Simulation summary

[r2SCAN+rVV10] KCuHg₂Cl₈ (P1̄, no. 2): principal component of the electric field gradient at the mercury site = -53.6 ×10²¹ V/m², EFG asymmetry parameter η at the Hg site = 0.05, magnitude of C_Q(Hg) = 501 MHz, highest zero-field quadrupole resonance frequency of the Hg nuclei = 251 MHz
[r²SCAN] Sc2ZrPt2 (P4/mbm): principal component of the electric field gradient at the platinum site = -17.5 ×10²¹ V/m², EFG asymmetry parameter η at the Pt site = 0.31
[r²SCAN] Hf2Co2Ir2GaAl (P-4m2): principal component of the electric field gradient at the cobalt site = 0.24 ×10²¹ V/m², principal component of the electric field gradient at the iridium site = 1.50 ×10²¹ V/m², EFG asymmetry parameter η at the Ir site = 0.08
[r²SCAN] Ta₂V₂AuC₃ (P6₃/mmc, no. 194): principal component of the electric field gradient at the tantalum site = -2.11 ×10²¹ V/m², EFG asymmetry parameter η at the Ta site = 0.10, magnitude of C_Q(Ta) = 162 MHz, highest zero-field quadrupole resonance frequency of the Ta nuclei = 34.6 MHz
[r²SCAN] Sc₂PtAl₃ (P6₃/mmc, no. 194): principal component of the electric field gradient at the platinum site = 2.70 ×10²¹ V/m², EFG asymmetry parameter η at the Pt site = 0.00
[r²SCAN] RaHg₄F₁₂ (Im3̄m, no. 229): principal component of the electric field gradient at the mercury site = -6.97 ×10²¹ V/m², EFG asymmetry parameter η at the Hg site = 0.00, magnitude of C_Q(Hg) = 65.2 MHz, highest zero-field quadrupole resonance frequency of the Hg nuclei = 32.6 MHz
[r²SCAN] Ti₆AuSb₂ (P6̄2m, no. 189): principal component of the electric field gradient at the gold site = 15.7 ×10²¹ V/m², EFG asymmetry parameter η at the Au site = 0.00, magnitude of C_Q(Au) = 208 MHz, highest zero-field quadrupole resonance frequency of the Au nuclei = 104 MHz
[r²SCAN] BaPt₆B₂ (P6/mmm, no. 191): principal component of the electric field gradient at the platinum site = 18.8 ×10²¹ V/m², EFG asymmetry parameter η at the Pt site = 0.37
[r²SCAN] Ni₃IrGe₂ (Pmc2₁, no. 26): principal component of the electric field gradient at the iridium site = -5.90 ×10²¹ V/m², EFG asymmetry parameter η at the Ir site = 0.30, magnitude of C_Q(Ir) = 116 MHz, highest zero-field quadrupole resonance frequency of the Ir nuclei = 59.1 MHz
[r²SCAN] Y₂AuSi₂ (P4/mbm, no. 127): principal component of the electric field gradient at the gold site = -2.98 ×10²¹ V/m², EFG asymmetry parameter η at the Au site = 0.00, magnitude of C_Q(Au) = 39.4 MHz, highest zero-field quadrupole resonance frequency of the Au nuclei = 19.7 MHz
[r²SCAN] LaAgAuSi₂ (I4̄m2, no. 119): principal component of the electric field gradient at the gold site = -11.3 ×10²¹ V/m², EFG asymmetry parameter η at the Au site = 0.00, magnitude of C_Q(Au) = 149 MHz, highest zero-field quadrupole resonance frequency of the Au nuclei = 74.7 MHz, EFG asymmetry parameter η at the Si site = 0.74
[r²SCAN] Y₃PtZn₃ (Imm2, no. 44): principal component of the electric field gradient at the platinum site = 34.9 ×10²¹ V/m², EFG asymmetry parameter η at the Pt site = 0.03
[r²SCAN] MoNi₂Pt₂ (C2/m, no. 12): principal component of the electric field gradient at the platinum site = -7.83 ×10²¹ V/m², EFG asymmetry parameter η at the Pt site = 0.43
[r²SCAN] Ta₂Ru₃Pt₃ (Pmmm, no. 47): principal component of the electric field gradient at the tantalum site = 1.12 ×10²¹ V/m², EFG asymmetry parameter η at the Ta site = 0.38, magnitude of C_Q(Ta) = 85.8 MHz, highest zero-field quadrupole resonance frequency of the Ta nuclei = 18.1 MHz
[r²SCAN] Rh₂PtSb (Immm, no. 71): principal component of the electric field gradient at the platinum site = -8.45 ×10²¹ V/m², EFG asymmetry parameter η at the Pt site = 0.21
[r²SCAN] Ba₈Ag₅Au (I4̄, no. 82): principal component of the electric field gradient at the gold site = -23.0 ×10²¹ V/m², EFG asymmetry parameter η at the Au site = 0.00, magnitude of C_Q(Au) = 304 MHz, highest zero-field quadrupole resonance frequency of the Au nuclei = 152 MHz